Calculated properties

crystal, symmetry, method, calculated minimum vertical band gap [eV]
trigonal Mg3Se4Te2Zn3, P3m1, HSE06, 1.933